Computed values

formula	symmetry	case	theory	remark	calculated bandgap energy [eV]	lab value
LiCN	Pnma	-	HSE06	-	7.3	-
Na2GeSeCl2	Pmn2_1	-	HSE06	-	1.2	-
CdTlPbSb	P4/nmm	-	r2SCAN	-	0.0	-
KAlF4	Amm2	-	HSE06	-	9.4	-
ordered Cs0.4K1.6UO4	P-1	no spin	r2SCAN+rVV10	-	2.2	-
PtZnGe	P4_2/mmc	-	PBEsol	-	0.0	-
SrCu2	Imma	-	r2SCAN	-	0.0	-
Ba3Bi2ZrO9	P3c1	-	HSE06	-	1.5	-
Zn2GeSe2S2	Fmm2	-	HSE06	-	3.0	-
Nb2O5	C2	-	r2SCAN+rVV10	-	2.2	Nb2O5 (amorphous): band gap = 3.4 eV
ordered K1.5Na0.5AuP	P2_1/m	-	HSE06	-	1.3	-
DyB3O6	C2	-	HSE06	4f levels left out	6.7	-
SrPbTi2O6	Pmc21	-	HSE06	-	3.6	Pb0.5Sr0.5TiO3 (alloy): optical gap = 3.55 eV (film)
double perovskite Bi2FeCrO6	-	-	r2SCAN	-	1.2	Bi2FeCrO6 (phase not stated): band gap = 1.5 eV (solar cell absorber, gap depends on Fe/Cr ordering)
LaCuZnAsP	P3m1	-	HSE06	-	0.5	-
LiSbS2	C2/c	-	HSE06	-	0.6	-
TiSnO4	P2/c	-	HSE06	-	4.4	-
CaCdB8O14	Pm	-	HSE06	-	5.3	-
K2Pb2Nb4O13	Amm2	-	HSE06	-	3.2	-
Cs2PaTaO6	Fm-3m	-	HSE06	-	4.4	-
TlOH·H2O	Pc	-	HSE06	-	3.9	-
Na5Co2Al3O10	C2/m	-	HSE06	-	4.7	-
Cs2Se2	Immm	-	r2SCAN+rVV10	-	1.5	-
RbHIBr	R3m	-	r2SCANh	-	5.2	-